Within RPBE on rescaled r2SCAN geometries, a freestanding 0.62-nm-thick (110)-oriented thin film of Al$_2$Sc [Fd$\bar{3}$m, #227] (5 atomic planes, both outermost planes Al, [001] transport at 300 K) (remark: not checked against measurements; functionals differ widely on its moments) is found to have a conductance per unit width in the ballistic limit (Fermi energy shifted by -0.2 eV) of 4.45 G₀/nm, a conductance per unit width in the ballistic limit (Fermi energy shifted by -0.1 eV) of 5.70 G₀/nm, a conductance per unit width in the ballistic limit (Fermi energy shifted by +0.1 eV) of 3.62 G₀/nm and a conductance per unit width in the ballistic limit (Fermi energy shifted by +0.2 eV) of 4.24 G₀/nm.